Q: What does HSE06+D3(BJ) give for ordered Cd<sub>0.375</sub>Hg<sub>0.625</sub>O (P1) (at a pressure of 6 GPa)?
A: The theoretical band gap is 1.5 eV.